Computed values

| compound | space group | case | functional | calculated electronic band gap [eV] |
|---|---|---|---|---|
| half-Heusler PtSbYb | - | (110) facet, d_slab = 4.6 Å | r²SCAN | 0.00 |
| MoNb | #129 | (100) facet, d_slab = 6.8 Å | HSEsol | 0.00 |
| AuI4K5 | #139 | (110) facet, d_slab = 13.9 Å | PBEsol | 3.23 |
| PtSSn | #29 | (100) facet, d_slab = 12.2 Å | MS0 | 0.15 |